Simulation summary

- Cu₃Al in Pmmn, substitutional magnesium on the aluminum site (Mg_Al), 1 in 8: r²SCAN electronic density of states near the Fermi level (within about 0.4 eV) 0.295 states/eV per atom
- Ti2VCN2 in I4mm, neutral N vacancy (next to 5 Ti and 1 V), 30-atom cell: r²SCAN average nearest-neighbor outward relaxation at the defect site 0.081 Å, displacement d_max of the most displaced host atom 0.113 Å
- LuPO4 in I41/a, (001) surface, 8.2 Å film: HLE16 theoretical Eg^dir 6.207 eV; vs experiment: bulk LuPO4 (I41/amd): band gap = 8.3 eV
- H₂InCl₅ in P1: r2SCAN+D3(BJ) hole eff. mass (directional harmonic avg.) 1.852 mₑ
- Fe6Co2PdPtNi2 in Cm: GGA-PBEsol average volume per atom 11.6 Å3/atom
- L12 Mn₃Pt in Pm3̄m: GGA-PBEsol electronic density of states near the Fermi level (within about 0.4 eV) 1.326 states/eV per atom, spin polarization near the Fermi level 10.09 %, largest local spin magnetic moment μ_spin 0.570 μ_B; vs experiment: ordered moment = 3 μB (Cu3Au type, for Mn, 77 K, atomically ordered)
- Mo₄S₇Te in P3m1, neutral sulfur vacancy (V_S) (site 1 of 7), 36-atom cell, from the pure elements: rev-vdW-DF2 (remark: doubtful: it includes the strain energy of another functional's geometry) ΔEf 3.35 eV
- ScIn₂Al₂N₅ in Cm: GGA-PBEsol Voigt–Reuss–Hill shear modulus 65.33 GPa, E_Hill 172.5 GPa, ω_max(Γ) of the simulation cell 694.5 1/cm, νH 0.320, longitudinal sound speed in the polycrystalline material 6.964 km/s, shear sound speed (polycrystalline) 3.583 km/s